Calculated properties

Within DFT-PBEsol, HfO2 in the tetragonal P42/nmc structure with Gd replacing 6.25% of the cations and F replacing 3.12% of the anions (zero stress, one Hf30Gd2O62F2 special quasirandom structure (SQS)) (remark: the same calculation in r2SCAN+rVV10 missed its lab check; the tetragonal cell is distorted, and is tetragonal only on average) is found to have an εr^S (static, mean) of 47.1, a lowest eigenvalue of the clamped static dielectric tensor of 20.2, an intermediate principal value of the clamped static dielectric tensor of 49.2 and a maximum principal static dielectric constant, strain-clamped of 71.9.